First-principles data

amorphous HfO$_2$ film surface with an areal OH density of 6.7/nm², reaction O-H* + HfI4 → O-HfI3* + HI at a full inhibitor layer of acetylacetone (enol) (bound by Hacac + OH* → C5H7O2* + H2O; 3.3 per nm²), less one molecule per cell,, 1.19 nm² slab cell, gas phase at 10 Pa
functional: transition-state theory on optB88-vdW//r2SCAN+rVV10
remark: not checked against measurements; one patch of a glass that a learned potential made; the separated products may be too high; with estimated vibrations
Arrhenius desorption energy E$_{des}$ of the gaseous product, T = 250 °C: 0.45 eV
decadic logarithm of the rate constant for release of the gaseous product from the surface in s⁻¹ at 250 °C: 11.1

Cu_Te defect in a free-standing 2H-MoTe$_2$ monolayer
functional: rev-vdW-DF2
remark: not checked against measurements
formation energy when neutral (from fcc Cu and solid Te): 2.70 eV

low-density a-InGaZnO$_4$ (ρ = 5.53 g/cm³), O atom (bonded to 2 In and 1 Zn at 1.86 to 2.12 Å), defect-free quenched configuration #3
functional: r2SCAN with semicore states
remark: such values missed their lab check; a learned potential made the glass
NQCC C_Q for ¹⁷O: 4.20 MHz

amorphous indium gallium zinc oxide with an atomic ratio of In:Ga:Zn = 3:1:2, In atom (bonded to 5 O; 3.96 Å from the defect) at interstitial H (charge -1; as a hydroxyl; nearest metals In at 2.7 Å, In at 2.8 Å, In at 2.8 Å, Ga at 2.9 Å and Zn at 3.3 Å)
functional: r2SCAN
remark: not checked against measurements; a learned potential made the glass; it may ionize in a larger cell; metals trap two of the electrons, and in HSE06 such forms are almost never as stable as charge +1; without the cell's charged background, about 0.2 eV higher per unit of positive charge; with the core hole its sign may differ
initial-state chemical shift of the In 1s binding energy from its mean in the defect-free film: -0.09 eV
In 1s binding energy shift in the initial-state approximation, relative to the same atom without the defect: -0.04 eV

single gas-phase pair of neutral Ne and Pb atoms, collision: head-on, energy: CM frame, electronic state: lowest found
functional: scalar-relativistic Hartree-Fock
remark: not checked against measurements
distance of closest approach at 300 eV: 0.772 Å
distance of closest approach at 1000 eV: 0.541 Å
distance of closest approach at 3000 eV: 0.369 Å

Si(CH3)3N(CH3)2(ads) on clean Mo(110), undissociated, 0.89 molecules/nm²
functional: r2SCAN+rVV10
remark: this method missed its lab check; at best metastable, as a reacted form is lower in r2SCAN+rVV10
E$_{ads}$ (negative for stable adsorption): -1.33 eV

AlN (P63mc), wurtzite structure, in tension along [10-11], other stresses relaxed
functional: r2SCAN
remark: this method missed its lab check
tensile σ$_{ideal}$ (first true-stress peak): 46.5 GPa
ideal strength to Young's modulus ratio: 0.147

N2H4 adsorbed on N-terminated ε-TaN(10-11)
functional: detailed balance with unit sticking on r2SCAN+rVV10//rev-vdW-DF2
remark: the same calculation in rev-vdW-DF2 missed its lab check on binding energies
lg(k$_{des}$/s⁻¹) at T = 200 °C: -5.5
lg(k$_{des}$/s⁻¹) at T = 300 °C: -1.5
lg(k$_{des}$/s⁻¹) at T = 400 °C: 1.2